First-principles data

At the HSE03 level, rutile CoF2 (+1.6% isotropic strain within the (001) plane) shows a total magnetic moment per atom of 1.00 μB/atom.
According to PW91, fcc Ni has a total magnetic moment per atom of 0.64 μB/atom. Experimentally, it has a saturation moment per atom of 0.6 μB (fcc).